Simulation summary

Ta2Nb3Pd [Cmmm, #65] / r²SCAN+rVV10 / V/N 17.3 Å³ per atom
KNbI5Cl [P1, #1] / DFT-PBEsol / directional harmonic mean hole mass ⟨1/m_h*⟩⁻¹ 0.575 m0
NbReSe4 [Pm, #6] / rVV10 / K_0 49 GPa
CrSeBr [C2/m] / hybrid DFT (HSE06) / calculated E_gap 1.84 eV